Simulation summary

densified SiO2 glass, one Cl2 molecule by transition-state theory on rev-vdW-DF2 on r2SCAN+rVV10 geometries (remark: not checked against measurements; the glass is a bond-switching model; for the intact gas, which may also react with the glass; uncertain by an order of magnitude or more; a real film may be far more permeable; in some cells a lower path may be missing) -> log10 of the permeability in mol/(m s Pa) (dilute gas, 25 °C, median over 5 cells) -74.3, log10 of the permeability in mol/(m s Pa) (dilute gas, 200 °C, median over 5 cells) -53.0, log10 of the permeability in mol/(m s Pa) (dilute gas, 400 °C, median over 5 cells) -42.1, log10 of the permeability in mol/(m s Pa) (dilute gas, 900 °C, median over 5 cells) -31.1